Zr<sub>2</sub>MnCu intermetallic [P4/mmm], (110) surface, 9.0 Å thin film / DFT (r2SCAN) / theoretical band gap 0.0 eV